At the r2SCAN+rVV10 level, a gain peak (mostly the antisymmetric deformation of CH3 bonded to C) in the infrared difference spectrum (after less before, reacting groups only, field normal to the surface, 20 cm-1 line width) of the step Si-H* + Ir(acac)3 → Si-Ir(acac)2* + Hacac on hydrogen-terminated silicon (100)-(2×1) with one hydrogen atom at each end of every dimer (simulation cell of 1.2 nm²) (remark: not checked against measurements; the product may have lower forms) shows a per-cell gain in infrared absorption intensity, given as that of one equally tall line of 25 km/mol.

According to r2SCAN+rVV10, a gain peak (mostly the antisymmetric C-H stretch of CH3 bonded to Si) in the infrared difference spectrum (after less before, reacting groups only, field normal to the surface, 20 cm-1 line width) of the step O-H* + SiMe3(NMe2) → O-SiMe3* + HNMe2 on α-quartz SiO₂(0001) (9.7 geminal silanols nm⁻²) (simulation cell of 1.4 nm²) (remark: not checked against measurements; the product may have lower forms) has a per-cell gain in infrared absorption intensity, given as that of one equally tall line of 14 km/mol.

According to r2SCAN+rVV10, a gain peak (mostly the C-C stretch of CH bonded to two C and Pt; the higher in wavenumber of 2 such) in the infrared difference spectrum (after less before, reacting groups only, field normal to the surface, 20 cm-1 line width) of the step Pt(MeCp)Me3 → C9H15Pt* + H* (Pt(MeCp)Me3 dissociates at a C-H bond of the ring's methyl) on Ir(111) covered by a quarter monolayer of fcc-hollow O in a (2×2) structure (simulation cell of 1.0 nm²) (remark: not checked against measurements; the product may have lower forms) has a per-cell gain in infrared absorption intensity, given as that of one equally tall line of 2.5 km/mol.

At the r2SCAN+rVV10 level, a gain peak (mostly the wag of NH2 bonded to Mo and N) in the infrared difference spectrum (after less before, reacting groups only, field normal to the surface, 20 cm-1 line width) of the step N2H4 → NHNH2* + H* (N2H4 dissociates at a bond to H) on adsorbate-free Mo(110) (simulation cell of 1.1 nm²) (remark: not checked against measurements; the product may have lower forms) shows a per-cell gain in infrared absorption intensity, given as that of one equally tall line of 22 km/mol.